Simulation summary

## Cs3AcNp2Te6 (C2/m)
r2SCAN+rVV10 results
volume per atom: 43 Å³ per atom

## RhCuZn3 (Cmcm)
r²SCAN results
volume per atom: 13 Å³ per atom